Simulation summary

m-zirconium dioxide, $\mathrm{H_{i}}$–$\mathrm{Y_{Zr}}$ pair, charge +1, spin 1/2, about C1 symmetry, nucleus: Zr with 7 O at 2.06 to 2.31 Å, 2.13 Å from the atom with the most spin
functional: r²SCAN on HSE06 geometries
remark: a lower, rearranged state exists; the sign means little, as η is near 1
quadrupolar coupling constant of ⁹¹Zr: -24.5 MHz

monoclinic hafnia, $\mathrm{Zr_{Hf}}$–$\mathrm{Ca_{Hf}}$ pair, charge -1, spin 1/2, about C1 symmetry, nucleus: Zr with 7 O at 1.95 to 2.30 Å, part of the defect, 3.83 Å from the atom with the most spin
functional: PBEsol on HSE06 geometries
remark: this charge is never the stable one; the sign means little, as η is near 1
quadrupolar coupling constant of ⁹¹Zr: -31.8 MHz

ordered Hf$_{0.5}$Zr$_{0.5}$O$_2$ (Pc, no. 7), $\mathrm{W_{Hf}}$–$\mathrm{Al_{Hf}}$ pair, polar orthorhombic phase, Hf and Zr in alternate (001) planes, charge 0, spin 1/2, about C1 symmetry, nucleus: Zr with 7 O at 2.06 to 2.27 Å, 3.39 Å from the atom with the most spin
functional: DD-PBE0 on HSE06 geometries
remark: not checked against measurements
quadrupolar coupling constant of ⁹¹Zr: 35.6 MHz

zirconium orthosilicate (I4$_1$/amd, no. 141), $\mathrm{Va_{O}}$–$\mathrm{P_{Si}}$ pair, charge 0, spin 1/2, about Cs symmetry, nucleus: Zr with 7 O at 2.15 to 2.29 Å, with the most spin
functional: DD-PBE0 on HSE06 geometries
remark: not checked against measurements
quadrupolar coupling constant of ⁹¹Zr: 14.8 MHz